DFT results

Formula; System; Functional; Remark; Result
Pb2Bi2S5; sheet, two layers, parallel, S over a deeper S; r2SCAN+rVV10; -; theoretical smallest direct gap 1.089 eV
GaSe; two-dimensional crystal, bilayer, one layer rotated by 180°, Se over deeper-lying Se; HSEsol; -; theoretical smallest direct gap 2.235 eV
BSe; two-dimensional crystal, two monolayers in the same orientation, selenium above boron; N12-SX; -; theoretical smallest direct gap 4.046 eV
As2STe2; two-dimensional crystal, two monolayers in the same orientation, tellurium above sulfur; HSE06+D3; -; "theoretical smallest direct gap 1.308 eV; binding energy of the two layers 0.252 J/m²"
ordered GaTe0.5Se0.5; two-dimensional crystal; DFT-LDA; -; theoretical smallest direct gap 1.145 eV
LaFI2; sheet, two layers, parallel, I over I; r2SCAN meta-GGA; -; theoretical smallest direct gap 3.085 eV
ordered GeSe0.5Te0.5; two-dimensional crystal, double layer, no relative rotation, selenium above deeper-lying germanium; mTASK; doubtful: the gap is so narrow that the bands may be crossed or inverted; theoretical smallest direct gap 0.204 eV
InGaSe2; sheet, two layers, parallel, Se over Se; DFT-LDA; -; theoretical smallest direct gap 1.392 eV
HISeZr; two-dimensional crystal; rev-vdW-DF2; -; theoretical smallest direct gap 1.857 eV
Br2Cd; two-dimensional crystal, 180°-twisted bilayer, Br-on-Br stacking; GLLB-SC; -; theoretical smallest direct gap 5.306 eV
HSe2V; two-dimensional crystal, 180°-twisted bilayer, Se-on-Se stacking; HSE06+D3; -; "theoretical smallest direct gap 2.569 eV; binding energy of the two layers 0.269 J/m²"